| Compound | Space group | System | Method | Remark | Solution enthalpy at the solid solubility limit [eV] | Volume difference relative to the pure host [Å³ per solute atom] |
|---|---|---|---|---|---|---|
| AsCoO$_{3}$ScSr$_{2}$ | P4/nmm | Al in dilute solid solution | r2SCAN meta-GGA | it replaces Sc | -0.07 | -12.0 |